With rSCAN, we obtain for Ta2TiC3 (Immm, No. 71) (remark: doubtful: it includes the strain energy of another functional's geometry) a formation enthalpy of -0.90 eV atom⁻¹.
With r2SCAN, we obtain for NaInTe2 (I-42d, No. 122) a formation enthalpy of -0.75 eV atom⁻¹.
With r²SCAN+D3(BJ), we obtain for Sc3Sb (Pm-3n, No. 223) a formation enthalpy of -0.58 eV atom⁻¹.
Calculations on Ba2Mg3Ge (R-3m, No. 166) with HSE06 yield a formation enthalpy of -0.22 eV atom⁻¹.